Simulation summary

| Formula | Case | Functional | Remark | Result |
|---|---|---|---|---|
| substrate-free ZrO2 film with a thickness of 8 cation layers, cut parallel to the (111) plane of the polar Pca21 crystal | polarized along c, with F⁻ adsorbates on the positive surface and fluorine substituted for oxygen on the negative, each at a coverage of 1 per 46 Å² | r2SCAN+rVV10 | not checked against measurements | bond length averaged over cation layer 1 counting inward from the face toward which the polarization points 2.140 angstrom; bond length averaged over cation layer 2 counting inward from the face toward which the polarization points 2.148 angstrom; bond length averaged over cation layer 3 counting inward from the face toward which the polarization points 2.149 angstrom; bond length averaged over cation layer 4 counting inward from the face toward which the polarization points 2.148 angstrom; bond length averaged over cation layer 5 counting inward from the face toward which the polarization points 2.148 angstrom; bond length averaged over cation layer 6 counting inward from the face toward which the polarization points 2.147 angstrom |
| a free-standing (111) film of 5 cation layers cut from monoclinic (P21/c) Hf0.5Zr0.5O2 | Hf and Zr in alternate planes, with 2 H2O taken up on each face per 49 Å² cell | r2SCAN+rVV10 | not checked against measurements; sensitive to the arrangement of H | ⟨d_bond⟩ in cation layer 1 from the higher-E_vac face 2.132 angstrom; ⟨d_bond⟩ in cation layer 2 from the higher-E_vac face 2.129 angstrom; ⟨d_bond⟩ in cation layer 3 from the higher-E_vac face 2.133 angstrom; ⟨d_bond⟩ in cation layer 4 from the higher-E_vac face 2.130 angstrom; ⟨d_bond⟩ in cation layer 5 from the higher-E_vac face 2.129 angstrom |
| a free-standing (001) film of 2 cation layers cut from polar orthorhombic (Pca21) HfO2 | polar axis c, with 2 H2O taken up on each face and 1 × (H⁺ taken off on the positive face and H⁺ added on the negative face) per 26 Å² cell | r2SCAN+rVV10 | not checked against measurements | bond length averaged over cation layer 1 counting inward from the face toward which the polarization points 2.130 angstrom; bond length averaged over cation layer 2 counting inward from the face toward which the polarization points 2.126 angstrom |
| unsupported 7-cation-layer slab model of the (01-12) surface of α-Al2O3 (corundum, R-3c) | pristine surface, indexed using lattice parameters 4.8, 4.8 and 13.0 Å | r2SCAN+rVV10 | not checked against measurements | ⟨d_bond⟩ in cation layer 1 from the higher-E_vac face 1.785 angstrom; ⟨d_bond⟩ in cation layer 2 from the higher-E_vac face 1.891 angstrom; ⟨d_bond⟩ in cation layer 3 from the higher-E_vac face 1.897 angstrom; ⟨d_bond⟩ in cation layer 4 from the higher-E_vac face 1.900 angstrom; ⟨d_bond⟩ in cation layer 5 from the higher-E_vac face 1.891 angstrom; ⟨d_bond⟩ in cation layer 6 from the higher-E_vac face 1.910 angstrom |
| a free-standing (0001) film of 8 cation layers cut from layered hexagonal (P63/mmc) GaN | indexed on a 3.3 × 3.3 × 4.7 Å cell, bare | r2SCAN+rVV10 | not checked against measurements | layer-averaged bond length for cation layer 1 (layer 1 outermost, both faces averaged) 1.933 angstrom; layer-averaged bond length for cation layer 2 (layer 1 outermost, both faces averaged) 1.943 angstrom; layer-averaged bond length for cation layer 3 (layer 1 outermost, both faces averaged) 1.940 angstrom; layer-averaged bond length for cation layer 4 (layer 1 outermost, both faces averaged) 1.940 angstrom |
| a free-standing (10-10) film of 6 cation layers cut from wurtzite (P63mc) ZnO | 2×1 cell, with 2 HCl taken up on each face per 34 Å² cell | r2SCAN+rVV10 | not checked against measurements | layer-averaged bond length for cation layer 1 (layer 1 outermost, both faces averaged) 2.110 angstrom; layer-averaged bond length for cation layer 2 (layer 1 outermost, both faces averaged) 1.970 angstrom; layer-averaged bond length for cation layer 3 (layer 1 outermost, both faces averaged) 1.970 angstrom |
| a free-standing (101) film of 6 cation layers cut from anatase (I41/amd) TiO2 | bare | r2SCAN+rVV10 | not checked against measurements | layer-averaged bond length for cation layer 1 (layer 1 outermost, both faces averaged) 1.918 angstrom; layer-averaged bond length for cation layer 2 (layer 1 outermost, both faces averaged) 1.943 angstrom; layer-averaged bond length for cation layer 3 (layer 1 outermost, both faces averaged) 1.944 angstrom |
| a free-standing (110) film of 8 cation layers cut from cubic (fluorite, Fm-3m) CeO2 | with 1 H2O taken up on each face per 42 Å² cell | r2SCAN+rVV10 | not checked against measurements; sensitive to the arrangement of H | ⟨d_bond⟩ in cation layer 1 from the higher-E_vac face 2.275 angstrom; ⟨d_bond⟩ in cation layer 2 from the higher-E_vac face 2.348 angstrom; ⟨d_bond⟩ in cation layer 3 from the higher-E_vac face 2.350 angstrom; ⟨d_bond⟩ in cation layer 4 from the higher-E_vac face 2.350 angstrom; ⟨d_bond⟩ in cation layer 5 from the higher-E_vac face 2.350 angstrom; ⟨d_bond⟩ in cation layer 6 from the higher-E_vac face 2.350 angstrom |
| free-standing β-Ga2O3 (100) slab (C2/m phase) with 6 cation layers | surface cell repeated 2 by 1, nothing adsorbed, indexed using cell edges of 12.2, 3.0 and 5.8 Å | r2SCAN+rVV10 | not checked against measurements | layer-averaged bond length for cation layer 1 (layer 1 outermost, both faces averaged) 1.920 angstrom; layer-averaged bond length for cation layer 2 (layer 1 outermost, both faces averaged) 1.928 angstrom; layer-averaged bond length for cation layer 3 (layer 1 outermost, both faces averaged) 1.931 angstrom |